optB88-vdW//rev-vdW-DF2 gives the elementary step SiHCl₃* → SiHCl₂* + Cl* on the Si termination of C54-TiSi₂(111) at 8.8 nm⁻² Si precoverage (lateral cell area: 1.36 nm²) (remark: the same calculation in rev-vdW-DF2 missed its lab check on clean surfaces' barriers) an activation barrier from the adsorbed reactant of 0.92 eV, a reverse activation barrier from the separately adsorbed products of 1.35 eV and an energy of the transition state relative to the gas-phase reactant of 0.43 eV.

RPBE//rev-vdW-DF2 predicts that the reaction BH2OC(CH3)(CHC(CH3)(O))* → acac* + BH2* on Rh(100) (acac: acetylacetonate) (remark: a lower, chelated state may have been missed; further bonds break past the saddle) has an activation barrier from the adsorbed reactant of 0.77 eV.